Computed values

Within r2SCAN+U, RbCo(SO4)2 (No. 2) is found to have an average on-site plus induced spin moment μs per Co of 4 μ_B. Within r2SCAN+U, CuMn2(AsO4)2 (No. 2) is found to have an average on-site plus induced spin moment μs per Cu of 1 μ_B and an average on-site plus induced spin moment μs per Mn of 5 μ_B. Sr2CrO4 (Pna21) was studied in r2SCAN+U (remark: Some of its fitted couplings may be false, so none of these values can be relied on), where its average on-site plus induced spin moment μs per Cr equals 2 μ_B. Within r2SCAN, YFeAl5 (No. 123) is found to have an average on-site plus induced spin moment μs per Fe of 1.28 μ_B. Within r2SCAN+U, Sr3YCrO6 (No. 167) is found to have an average on-site plus induced spin moment μs per Cr of 3 μ_B. TaV2AuN (P4/mmm) was studied in r2SCAN, where its average on-site plus induced spin moment μs per V equals 1.89 μ_B. Within r2SCAN+U, LiVP2O7 (No. 4) is found to have an average on-site plus induced spin moment μs per V of 2 μ_B. Within r2SCAN, tetragonal SrRuO3 (No. 140) is found to have an average on-site plus induced spin moment μs per Ru of 2 μ_B. Within r2SCAN, BaFeAgP (No. 129) is found to have an average on-site plus induced spin moment μs per Fe of 2.51 μ_B. TlMnVCl6 (No. 5) was studied in r2SCAN+U+rVV10, where its average on-site plus induced spin moment μs per Mn equals 5 μ_B and its average on-site plus induced spin moment μs per V equals 2 μ_B. FeRhAl2 (No. 123) was studied in r2SCAN (remark: With all its spins parallel, the crystal lies 25 meV per spin above this order in r2SCAN, which is far less than in the model. So its spins don't follow the model, and none of these values can be relied on), where its average on-site plus induced spin moment μs per Fe equals 1.98 μ_B. SrMnRhP2 (I-4m2) was studied in r2SCAN, where its average on-site plus induced spin moment μs per Mn equals 2.93 μ_B. Within r2SCAN+U, BaAg2MnV2O8 (No. 147) is found to have an average on-site plus induced spin moment μs per Mn of 5 μ_B. Fe2RhAl4 (No. 10) was studied in r2SCAN, where its average on-site plus induced spin moment μs per Fe equals 1.81 μ_B. AgAlCr4Se8 (F-43m) was studied in r2SCAN, where its average on-site plus induced spin moment μs per Cr equals 3 μ_B. Mg2ScTi3S8 (No. 166) was studied in r2SCAN, where its average on-site plus induced spin moment μs per Ti equals 0.99 μ_B. Within r2SCAN, Mg3MnO4 (No. 221) is found to have an average on-site plus induced spin moment μs per Mn of 4.89 μ_B. Within r2SCAN, RuIr3O8 (No. 71) is found to have an average on-site plus induced spin moment μs per Ru of 0.40 μ_B. Within r2SCAN+U, SrCaMnF6 (P312) is found to have an average on-site plus induced spin moment μs per Mn of 5 μ_B. Within r2SCAN, Rb2TcF6 (No. 164) is found to have an average on-site plus induced spin moment μs per Tc of 3 μ_B. HfCrSi (No. 62) was studied in r2SCAN, where its average on-site plus induced spin moment μs per Cr equals 2.31 μ_B. ZnAuF6 (No. 14) was studied in r2SCAN, where its average on-site plus induced spin moment μs per Au equals 1 μ_B. V8Fe (No. 139) was studied in r2SCAN, where its average on-site plus induced spin moment μs per Fe equals 1.1 μ_B. AcAl2CrO6 (No. 15) was studied in r2SCAN+U, where its average on-site plus induced spin moment μs per Cr equals 3 μ_B.